Simulation summary

According to RS-DDH, N substituting for O (site 1 of 6) in La3LuO6 in Pm (1 in 18) has a calculated widest gap near the Fermi level of 2.880 eV, a calculated gap between filled and empty levels of 2.880 eV, a net spin moment of the cell of 1 μB and a largest spin moment on one atom of 0.733 μB.